Calculated properties

Fr2AsCl5 (I4mm) was studied in PBEsol, where its E_form equals -1.42 eV/atom.